| crystal | case | theory | result |
|---|---|---|---|
| the transition state of the gas-phase addition MoOCl4 + HF → Mo(OH)Cl4F | singlet path | ωB97X-D3(BJ) | magnitude of the imaginary frequency 980 cm-1; total Hirshfeld charge on the first reactant's atoms 0.08 e |
| transition state for the gas-phase protolysis reaction WO2Cl2 + H2O2 → WO2(OOH)Cl + HCl | via the spin-singlet route | ωB97X-D3(BJ) | magnitude of the imaginary frequency 708 cm-1; total Hirshfeld charge on the first reactant's atoms -0.14 e |
| transition state for the gas-phase protolysis reaction VCl4 + N2H4 → V(NH2NH)Cl3 + HCl | on the doublet surface | ωB97X-D3(BJ) | magnitude of the imaginary frequency 184 cm-1; Cl-H distance (additional bond between the two reactants) 2.20 Å; Cl-H Mayer bond order (additional bond between the two reactants) 0.17; total Hirshfeld charge on the first reactant's atoms -0.43 e; net spin population on the first reactant's atoms 1.01 |
| transition state for protolytic cleavage in the gas-phase reaction of MoOCl3 and (CH3)3CNH2 to form MoO((CH3)3CNH)Cl2 plus HCl | on the doublet surface | ωB97X-D3(BJ) | magnitude of the imaginary frequency 300 cm-1; total Hirshfeld charge on the first reactant's atoms -0.08 e; net spin population on the first reactant's atoms 0.94 |
| transition state of the gas-phase oxidative addition Rh(EtCp)(CO) + CH3OH → RhH(CH3O)(EtCp)(CO) | via the spin-singlet route | ωB97X-D3(BJ) | magnitude of the imaginary frequency 1176 cm-1; total Hirshfeld charge on the first reactant's atoms 0.19 e |
| transition state of the gas-phase protolysis MgCp2 + HCl → MgCpCl + CpH | via the spin-singlet route | ωB97X-D3(BJ) | magnitude of the imaginary frequency 103 cm-1; total Hirshfeld charge on the first reactant's atoms -0.06 e |
| transition state for the gas-phase protolysis reaction TiCl4 + PH3 → Ti(PH2)Cl3 + HCl | via the spin-singlet route | ωB97X-D3(BJ) | magnitude of the imaginary frequency 885 cm-1; total Hirshfeld charge on the first reactant's atoms -0.14 e |
| transition state of the gas-phase ligand exchange MoO2I2 + Al(N(CH3)2)3 → MoO2(N(CH3)2)I + Al(N(CH3)2)2I | 2-step reaction in the singlet state, step 2 | ωB97X-D3(BJ) | magnitude of the imaginary frequency 53 cm-1; total Hirshfeld charge on the first reactant's atoms -0.02 e |
| the transition state of the gas-phase protolysis SiHI2OCH3 + CH3OH → SiI2(OCH3)2 + H2 | singlet path | ωB97X-D3(BJ) | magnitude of the imaginary frequency 1414 cm-1; Si-H distance (additional bond between the two reactants) 1.87 Å; Si-H Mayer bond order (additional bond between the two reactants) 0.19; total Hirshfeld charge on the first reactant's atoms -0.16 e |
| transition state of the gas-phase protolysis Rh(Me-amd)(CO)2 + N2H4 → Rh(NH2NH)(CO)2 + HMe-amd | singlet path; HMe-amd: N,N'-dimethylacetamidine, Me-amd: N,N'-dimethylacetamidinate | ωB97X-D3(BJ) | magnitude of the imaginary frequency 1075 cm-1; total Hirshfeld charge on the first reactant's atoms 0.03 e |
| oxidative addition (OA) saddle point of the gas-phase reaction Mo(CH2CHCHCH2)2 + H2O → MoH(CH2CHCHCH2)2(OH) | via the spin-singlet route | ωB97X-D3(BJ) | magnitude of the imaginary frequency 1270 cm-1; total Hirshfeld charge on the first reactant's atoms 0.11 e |
| first transition state for acid hydrolysis with H3O⁺ of the AlSb cluster model Al(OH)2(H2O)-SbH2 at its Al-Sb bond, in water | 3 further explicit waters, etchant at 1 mol/L, hydrolysis; at this point: Al-Sb breaks | B3LYP-D4/C-PCM | magnitude of the imaginary frequency 77 cm-1 |
| transition state for the gas-phase protolysis reaction BI2CH3 + HI → BI3 + CH4 | via the spin-singlet route | ωB97X-D3(BJ) | magnitude of the imaginary frequency 885 cm-1; B-H distance (additional bond between the two reactants) 1.40 Å; B-H Mayer bond order (additional bond between the two reactants) 0.26; total Hirshfeld charge on the first reactant's atoms -0.09 e |
| the first transition state in the aqueous cleavage of the Ga-O bond of Ga(OH)F(H2O)-OGa(OH)2(H2O) (a cluster model of Ga2O3) by H2O2 (keeping its O-O bond) | 3 further explicit waters, etchant at 1 mol/L, a path on which the metal first binds the new group; at this point: Ga-O forms | B3LYP-D4/C-PCM | magnitude of the imaginary frequency 73 cm-1; Ga-O distance (forming bond) 2.653 Å |
| oxidative addition (OA) saddle point of the gas-phase reaction Co(CO)3 + CH4 → CoH(CH3)(CO)3 | on the doublet surface | ωB97X-D3(BJ) | magnitude of the imaginary frequency 565 cm-1; total Hirshfeld charge on the first reactant's atoms 0.10 e; net spin population on the first reactant's atoms 1.03 |
| transition state of the gas-phase oxidative addition MoHCp(CO)2 + Si2H6 → MoH(SiH3)2Cp(CO)2 | via the spin-singlet route | ωB97X-D3(BJ) | magnitude of the imaginary frequency 408 cm-1; total Hirshfeld charge on the first reactant's atoms 0.06 e |